Task: estimate the DSH result for a P substitutional on O (P_O) in Sr2OBr2 (space group No. 72) (site fraction 1/6).
Answer: computed highest occupied to lowest unoccupied eigenvalue gap 2.898 eV and net μ_spin per cell 1 μ_B

Q: What does PBEsol give for a Br substitutional on Se (Br_Se) in HfGeSe (space group No. 129) (site fraction 1/16)?
A: The computed highest occupied to lowest unoccupied eigenvalue gap is 0.000 eV.